DFT results

According to PBEsol on r²SCAN+rVV10 geometries, Ti in place of Al at the 180° domain wall on (10-10) in wurtzite AlN (the zigzag inversion boundary IDB*, charge +1, one defect per 185 Å² of wall, wall moving held flat) (remark: not checked against measurements) has an activation energy for motion of an equal area of pristine domain wall of 5.594 eV.